Calculated properties

formula & space group & case & theory & remark & result \\
\hline
Lu$_{6}$Ni$_{2}$Ga & Immm & structure optimized with r2SCAN, axes chosen so that c > b > a & r2SCAN + spin-orbit coupling & - & mean Fermi velocity 2.07 ×10⁵ m/s \\
carbon (C) & Fd$\bar{3}$m & constant hydrostatic P = 4 GPa, tension ∥ [111], other σ$_{ij}$ relaxed, σ and ε referenced to the state under P alone & r2SCAN meta-GGA & - & transverse strain (along [1-10], at 1% tensile strain) 0.0 %; transverse strain (along [1-10], at 2.5% tensile strain) -0.1 %; transverse strain (along [1-10], at 5% tensile strain) -0.2 %; transverse strain (along [1-10], at 7.5% tensile strain) -0.3 %; transverse strain (along [1-10], at 10% tensile strain) -0.4 %; transverse strain (along [1-10], at 12.5% tensile strain) -0.5 % \\
gas-phase reaction MnCp(CO)2(SMe2) → MnCp(CO)(SMe2) + CO & - & - & ωB97M(2)//PBE0-D3(BJ) & this method missed its lab check; far from the other functionals & bond dissociation enthalpy at 298 K 285.9 kJ/mol \\
SiH$_{3}$N(CH$_{3}$)$_{2}$_ads → SiH$_{2}$N(CH$_{3}$)$_{2}$_ads + H_ads on silicon-terminated NiSi$_{2}$(111) & - & - & rev-vdW-DF2 & - & Si-H distance in the transition state (breaking bond) 1.58 Å; magnitude of the transition state's imaginary frequency (rigid slab) 63 cm-1; net Bader charge on the adsorbate in the transition state -0.30 e; zero-point correction to the forward barrier -0.05 eV \\
RP Sr$_{2}$HfO$_{4}$ & - & (001)-oriented single-domain P42/ncm film, misfit strain u$_{m}$ = 0%, parent RP axes ordered a ≤ b, 0 K, fixed-strain boundary conditions & DFT (PBEsol) & not checked against measurements & mean static permittivity 20.6; static permittivity normal to the film 14.7; static permittivity along a 23.6; static permittivity along b 23.6; static permittivity along c 14.7 \\
fragmentation Ta(HI)(NH)I$_{4}$(a) → Ta(NH)I$_{4}$(a) + HI(a) on (10$\bar{1}$1)-oriented ε-TaN with nitrogen termination & - & - & rev-vdW-DF2 & a reactant or product has no intact minimum; further bonds break past the saddle & Ta-I distance in the transition state (breaking bond) 3.13 Å; magnitude of the transition state's imaginary frequency (rigid slab) 24 cm-1; net Bader charge on the adsorbate in the transition state -1.14 e \\
amorphous Si$_{3}$N$_{4}$, surface groups: 4.3 NH$_{2}$/nm² + 4.3 NH/nm² & - & reaction N-H* + HfCl4 → N-HfCl3* + HCl at a full inhibitor layer of acetylacetone (enol) (bound by Hacac + NH2* → C5H7O2* + NH3; 3.4 per nm²), less one molecule per cell,, in-plane cell area 1.16 nm², pressure of the gas 10 Pa & transition-state theory on optB88-vdW//r2SCAN+rVV10 & not checked against measurements; from a constrained structure, not a true saddle; its edge-sharing tetrahedra may be unusually reactive; one patch of a glass that a learned potential made; the slab has a lower form; with estimated vibrations & Arrhenius activation energy of the reaction from the adsorbed state (250 °C) 1.32 eV; log10 of the rate constant of the reaction from the adsorbed state in s⁻¹ (250 °C) 0.4; log10 of the reaction probability per collision (250 °C) -7.4 \\
trigonal yttrium oxyfluoride & - & tungsten substitutional on yttrium & DD-RSH-CAM & - & highest stable charge 3 e \\
interstitial N$_{2}$ molecule in amorphous In-Ga-Zn oxide (In:Ga:Zn = 2:1:2) & - & at a site beside a void where it rests at charge 0 as an N2 molecule, with N bonded to In at 2.48 Å, and N bonded to Zn at 2.38 Å, Fermi level at the conduction band minimum, against N2 gas & HSE06 hybrid DFT & a learned potential made the glass; not checked against measurements; without dispersion; one site in one model; includes a lasting rearrangement of the glass & formation energy (charge 0) 1.56 eV \\
polar orthorhombic hafnia & Pca2$_{1}$ & magnesium substitutional on hafnium adjacent to a carbon substitutional on oxygen, ground-state structure at each charge state q & DD-r2SCAN & the supercell may bias an open shell's anisotropy; not checked against measurements & lowest principal value of the elastic dipole (positive if it expands the crystal) (charge +1, Fermi level at the valence band top) -6.2 eV; middle principal value of the elastic dipole (positive if it expands the crystal) (charge +1, Fermi level at the valence band top) 3.3 eV; highest principal value of the elastic dipole (positive if it expands the crystal) (charge +1, Fermi level at the valence band top) 9.2 eV \\
half-monolayer (2×1) phase of O in triply coordinated sites on Mo(110) & - & surface Mo atom (bonded to 2 O, H and 10 Mo; 1.1 Å below the adsorbate-free surface's top heavy atom) beside the adsorbed product of the step NH3 → NH2* + H* (NH3 dissociates at a bond to H), at a coverage of 0.89/nm² & r2SCAN ΔSCF on r2SCAN+rVV10 geometries & the product may have lower forms & core-level Mo 3d5/2 binding energy (from the Fermi level, calibrated to one measured line) 228.30 eV; core-level Mo 3d5/2 binding-energy shift (relative to the substrate's own line) 0.40 eV; initial-state part of the Mo 3d5/2 shift (relative to the substrate's own line) 0.50 eV; final-state (screening) part of the Mo 3d5/2 shift (relative to the substrate's own line) -0.10 eV \\
CCN* on Si-terminated t-MoSi$_{2}$(112) & - & - & optB88-vdW//rev-vdW-DF2 & the same calculation in rev-vdW-DF2 missed its lab check & formation energy (against CH4(g), NH3(g) and H2(g)) 3.49 eV \\